First-principles data

[r2SCAN] SnSi3C2Ge2 (space group Pmm2), +2% biaxial strain in the (001) plane: computed electronic band gap = 0.00 eV
[PBEsol] PbSi5C3Ge3 (space group P3m1): formation energy from the elements = 0.14 eV/atom
[r2SCAN] LaAsO4 (space group I41/amd): static dielectric constant = 10.5
[PBEsol] Al4PSb3 (space group Pmm2), -1% biaxial strain in the (001) plane: unit-cell edge length a = 4.194 Å, unit-cell parameter b = 8.406 Å, c lattice constant = 6.025 Å, mass density = 3.941 g/cm³, ⟨d_NN⟩ = 2.518 Å, minimum distance from Sb to its nearest neighbors = 2.629 Å
[HSE03] ordered Hf0.5Ti0.5O2 (space group R-3m): computed E_g (direct) = 3.055 eV
[r2SCAN+rVV10] ordered TlGaS0.25Se1.75 (space group Pm), biaxially strained by +3% in the (001) plane: cell volume per atom = 27.9 Å³ per atom
[PBEsol] LuYAl2O6 (space group P4/mmm): formation energy from the elements = -3.21 eV/atom
[PBE] LiMg (space group P-6m2), biaxially strained by -0.75% in the (10-10) plane (remark: without LO-TO splitting): highest-frequency Γ mode without LO–TO splitting = 313 1/cm